Calculations on a 2D sheet of BiSbTe3 with HSE06@PBE yield a calculated largest gap near E_F of 1.167 eV and a calculated highest occupied to lowest unoccupied eigenvalue gap of 1.167 eV.